Simulation summary

Compound, Symmetry, Case, Theory, Remark, Result
amorphous In-Ga oxide (In:Ga = 1:5), -, "H atom (of a hydroxyl; nearest O at 0.977 and 1.95 Å; its O has Ga at 1.90 Å (which has 4 O), Ga at 2.06 Å (5 O)) at interstitial H (charge +1; as a hydroxyl; nearest metals Ga at 2.4 Å, Ga at 2.6 Å, Ga at 2.9 Å, Ga at 2.9 Å and In at 3.1 Å)", r2SCAN, "such values missed their lab check, which had only other elements; a learned potential made the glass; includes a lasting rearrangement of the glass", C_Q(²H) 0.257 MHz; EFG asymmetry parameter η 0.05
Ru(Me-amd)2(CO)2 adsorbed on Ru(10-15) precovered with 5.9 NH per nm², -, "1.69 nm² cell, Me-amd: N,N'-dimethylacetamidinate", rev-vdW-DF2, "the layer rearranges into a higher form than its reference, and a lower one may exist; the search may have missed a lower arrangement of the layer", "minimum Ru(ads)-Ru(surf) bond distance 3.01 angstrom; d_min(N–Ru), adsorbate N to surface Ru 2.07 angstrom; d_min(C–Ru), adsorbate C to surface Ru 2.03 angstrom; d_min(O–Ru), adsorbate O to surface Ru 2.21 angstrom; r_max(Ru–N), adsorbate-internal bonds 2.30 angstrom; r_max(C–N), adsorbate-internal bonds 1.47 angstrom"
gaseous IrBr4, -, name: iridium tetrabromide, binary-encounter-Bethe (BEB) theory on G0W0 levels//ωB97X-D3(BJ), not checked against measurements; a ground state's spin is unsure, "rate coefficient for ionization by electron impact (Maxwell–Boltzmann distribution, k_BT_e = 2 eV) 8.7e-16 m³/s; rate coefficient for ionization by electron impact (Maxwell–Boltzmann distribution, k_BT_e = 3 eV) 6.7e-15 m³/s; rate coefficient for ionization by electron impact (Maxwell–Boltzmann distribution, k_BT_e = 5 eV) 4e-14 m³/s; rate coefficient for ionization by electron impact (Maxwell–Boltzmann distribution, k_BT_e = 10 eV) 1.9e-13 m³/s"
α-Al2O3, -, "pair made of a zinc atom occupying an aluminum lattice site and a zinc atom occupying an aluminum lattice site (Zn_Al–Zn_Al), charge -1, spin 1/2, about C1 symmetry, nucleus: O with 3 Al at 1.83 to 1.96 Å and 1 Zn at 2.14 Å, 2.48 Å from the atom with the most spin", r2SCAN on HSE06 geometries, "HSE06, which gave the structure, may spread the hole too far", C_Q(¹⁷O) 1.92 MHz; net spin within the atom's Voronoi cell 0.124 electrons
LiF(s), Fm-3m, etch reaction LiF(s) + Hacnac(g) → Li(acnac)(g) + HF(g) (acnac = 4-iminopent-2-en-2-olate), RPBE//r2SCAN+rVV10, only r2SCAN+rVV10 has a lab check's verdict, ΔE_overall per atom removed 2.07 eV
a shorted capacitor of polar (Pca21) HfO2 (001) between Hf(0001) electrodes, -, "8 cation planes thick, hcp Hf strained to fit the film, abrupt single-domain model, polarization counted from cubic fluorite", RPBE on r2SCAN+rVV10 geometries, not checked against measurements; the electrode is strained by up to 5.6%, "through-thickness electric field in the film (positive along P, negative against it) 3.5 MV/cm"
amorphous In-Ga-Zn oxide (In:Ga:Zn = 1:4:1), -, "O atom (neighbours Ga at 1.85 Å (which has 4 O), Ga at 1.95 Å (5 O), In at 2.10 Å (5 O); 2.66 Å from the defect) at an O vacancy (charge 0; the missing O was bonded to 3 In and 1 Ga; nearest metals Ga at 1.6 Å, In at 1.8 Å, In at 2.6 Å, In at 2.7 Å and Ga at 3.2 Å)", r2SCAN with half a core hole, such values missed their lab check; a learned potential made the glass, O K-edge onset energy relative to that of the same atom in the defect-free cell -0.26 eV; shift in the center of gravity of the O K-edge absorption relative to the same atom without the defect -0.12 eV
wurtzite Al0.75Sc0.25N with Hf on 6.25% of the cation sites and compensating vacancies on 2.08% of the cation sites, -, "(0001) film at +1% biaxial strain, one quasi-random Al32Sc12Hf3N48 cell, uniform polarization reversal through the layered hexagonal structure", HSE06 on r2SCAN+rVV10 geometries, -, computed energy band gap (at the transition state) 2.8 eV
interstitial C near the interface of SiO2 on 4H-SiC(1-100), -, "1.2 Å into the amorphous SiO2 from interface 2, bonded to 1 C + 3 Si at charge +2, bonded to 4 Si at charge -2, Fermi level at the VBM of 4H-SiC, against graphite", r2SCAN, one site in one model; includes a wider rearrangement of the stack; the defect moves or rebonds away from this site; not checked against measurements, formation energy for a defect charge of +1 1.65 eV; formation energy for a defect charge of -1 3.83 eV; formation energy for a defect charge of -2 6.60 eV
amorphous In-Ga mixed oxide with a molar In-to-Ga ratio of 1:1, -, "O atom (bonded to 1 In and 2 Ga; 3.57 Å from the defect) at interstitial H (charge -1; as a hydroxyl; nearest metals In at 2.4 Å, Ga at 2.4 Å, Ga at 2.5 Å, Ga at 2.8 Å and Ga at 3.1 Å)", HSE06 on r2SCAN geometries, "such values missed their lab check; a learned potential made the glass; it may ionize in a larger cell; metals trap two of the electrons, and in HSE06 such forms are almost never as stable as charge +1", ¹⁷O C_Q 5.34 MHz
interstitial C at the asymmetric 35.4° grain boundary (1 -4 1)/(-11 -4 5) (Σ27) in fcc Ir, -, "site ranked 3 of 148 from the most stable by a learned potential, 1.06 solute atoms per nm²", r2SCAN + Landauer transport, this method missed its lab check on pure metals' clean boundaries; the solute changed the boundary's structure, segregation-induced change in GB specific resistance 0.055 fΩ m²; RA 0.678 fΩ m²; mean reflection coefficient for electrons arriving from the (1 -4 1) grain 58.4 %; mean reflection coefficient for electrons arriving from the (-11 -4 5) grain 57.5 %; areal Landauer conductance 0.8555 ×10¹⁵ S/m²
amorphous Ga-Zn oxide (Ga:Zn = 1:1), -, "Ga atom (bonded to 4 O; 3.28 Å from the defect) at interstitial H (charge -1; as H on metal; nearest metals Zn at 1.7 Å, Zn at 1.7 Å, Zn at 3.2 Å, Ga at 3.3 Å and Ga at 3.3 Å)", r2SCAN, such values missed their lab check; a learned potential made the glass; usually not the lowest form at this charge, gallium-71 quadrupolar coupling C_Q -22.2 MHz; EFG asymmetry parameter η 0.11
supported niobium cluster of 5 atoms on uncovered CoSi2(111) (Si-Co-Si trilayer-terminated), -, lowest flat-lying form, r2SCAN+rVV10, the flat form isn't level, "shortest intracluster Nb–Nb distance 2.36 angstrom; closest contact with a surface Si atom 2.41 angstrom; overall charge state of the cluster from Bader charge analysis 3.10 e; m_s of the cluster (Hirshfeld, net) 0.0 μB; E_adh, frozen free-cluster reference (positive = bound) 21.92 eV"
gas-phase dissociative electron attachment e⁻ + Sc(vinyl)3 → Sc(vinyl)2⁻ (rearranged) + C2H3, -, -, r2SCAN-D4//ωB97X-D3(BJ), not checked against measurements, thermochemical threshold at 0 K 2.95 eV
tetragonal SrTiO3, -, "platinum atom occupying a titanium lattice site (Pt_Ti), charge +1, spin 1/2, about C1 symmetry, nucleus: O with 1 Pt at 1.93 Å, 1 Ti at 2.07 Å and 2 Sr at 2.65 to 2.68 Å, 1.93 Å from the atom with the most spin", r2SCAN on HSE06 geometries, some of the distortion may be the host's own; in a test radical the isotropic part was over 25% off the all-electron value, ¹⁷O Fermi contact term -16.2 MHz; ¹⁷O dipolar hyperfine coupling T (A∥ = a_iso + 2T) -22.4 MHz
amorphous In-Zn mixed oxide with a molar In-to-Zn ratio of 5:1, -, "O atom (neighbours In at 2.10 Å (which has 5 O), In at 2.11 Å (5 O), In at 2.14 Å (5 O); 1.68 Å from the defect) at an O vacancy (charge +2; the missing O was bonded to 3 In and 1 Zn; nearest metals In at 2.2 Å, In at 2.3 Å, Zn at 2.7 Å, In at 2.7 Å and In at 3.4 Å)", HSE06 on r2SCAN geometries, such values missed their lab check; a learned potential made the glass, ¹⁷O C_Q 5.53 MHz; EFG asymmetry parameter η 0.17
"hydroxylated monoclinic HfO2(-111), with 2.3 terminal OH, 2.3 bridging OH and 2.3 H2O per nm²", -, "reaction O-H* + HfCl4 → O-HfCl3* + HCl (first ligand exchange), 1.31 nm² cell", r2SCAN+rVV10, includes a rearrangement of the surface; other bonds change too, ZPE correction to E_ads (before reaction) 0.02 eV
NiF2(110) facet, -, "reaction Ni* + 2 F* + 2 H2(g) → Ni vacancy + NiH2(g) + 2 HF(g) at a top Ni atom (originally bonded to 5 F), 1.20 nm² cell", rev-vdW-DF2//r2SCAN+rVV10, r2SCAN+rVV10 missed its lab check on which materials etch; another spin state is close in energy; its electronic state is in doubt, ΔE_overall per atom removed 5.98 eV
"SiH3F(ads) → SiH2F(ads) + H(ads) on NiSi(010) (Ni/Si termination, b < a < c)", -, -, r2SCAN+rVV10//rev-vdW-DF2, not checked against measurements; a bond is so stretched that an adsorbate may be little more than its pieces, ΔE_r (each adsorbed species calculated separately) -0.84 eV
Cp adsorbed on Al-terminated D023-ZrAl3(110), -, -, optB88-vdW//rev-vdW-DF2, the same calculation in rev-vdW-DF2 missed its lab check, formation energy with CH4(g) and H2(g) as reference states 4.82 eV
ligand substitution [Ir(H2O)6]³⁺ + C2H4NO2⁻ → [Ir(C2H4NO2)(H2O)4]²⁺ + 2 H2O in water, -, "ligand, in any protonation state: glycinate", ωB97M-V/SMD//B3LYP-D4 with no outer waters, this method missed its lab check; the method's mean absolute error on like measurements is 9.3 log units, binding constant expressed as log10 K at 25 °C 30.5; ΔG°_rxn(25 °C) -174.2 kJ mol⁻¹
isolated Ag adatom on Pt(111) at an A step (square microfacet), -, -, transition-state theory on RPBE with PBEsol's prefactor, "the same calculation in r2SCAN+rVV10 missed its lab check on barriers; only a scale, as the barrier is under 3 kT", terrace diffusion hop rate per path at 100 °C 7.8e+10 s⁻¹; terrace diffusion hop rate per path at 250 °C 1.8e+11 s⁻¹; terrace diffusion hop rate per path at 400 °C 2.9e+11 s⁻¹
H-passivated Si(110) (one H per top-layer Si), -, "recoil ejection of H from the surface, kick 50° from the outward normal at a random open azimuth to the H atom, which has 1 H-Si bond to the surface and is outermost, 1.25 nm² cell at 0 K", HSE06 on r2SCAN geometries, the same calculation in r2SCAN missed its lab check on differences between elements' cohesive energies, vertical dissociation energy for removing a neutral hydrogen atom at fixed geometry 3.48 eV
"single Bi adatom on a free monolayer of MoS2, with one top S in 16 missing", -, unreacted with the surface, PBEsol, the same calculation in r2SCAN+rVV10 missed its lab check, "atomic binding energy to the surface, referenced to the atom in vacuum (positive if bound) 3.41 eV"